Computed values

cubic CoPd6Cu [Fm-3m, #225]
functional: r2SCAN meta-GGA
permittivity at 633 nm (ε1): -14
permittivity at 633 nm (ε2): 19

monoclinic K3PaV2O8 [C2/m, #12]
functional: HSE06 hybrid DFT
calculated least direct gap: 2.63 eV
calculated band gap with spin-orbit coupling: 2.54 eV

monoclinic Nb2PdS6 [C2/m, #12]
functional: r2SCAN+rVV10
electrons per atom (filled shells, Pd 4d): 8.8
band centre from the Fermi level (filled shells, Pd 4d): -3.49 eV
electrons per atom (filled shells, Nb 4d): 3.8
electrons per atom (filled shells, S 3p): 4.4
band centre from the Fermi level (filled shells, S 3p): -3.32 eV

ScPdCuSi2 [I-4m2]
functional: r2SCAN meta-GGA
shear modulus: 59.7 GPa
Young's modulus: 157 GPa
Poisson ratio: 0.31
density: 5.90 g/cm³
hydrostatic bulk modulus: 139 GPa
universal anisotropy index: 0.10